Computed values

compound, theory, remark, shortest distance to an As atom at the most stable adsorption site [Å], elevation above the unadsorbed surface's outermost atom at the energetically lowest site [Å], Bader charge q in the most favorable site [e], Hirshfeld spin moment (absolute value) of the adsorbed atom at its global-minimum adsorption site [μB]
individual Al atom on an uncovered InAs(110) substrate, r2SCAN+rVV10, "a lower site may have been missed; the adatom is metastable, as it's lower once it enters or rearranges the surface", 2.65, 0.31, 1.02, 0.13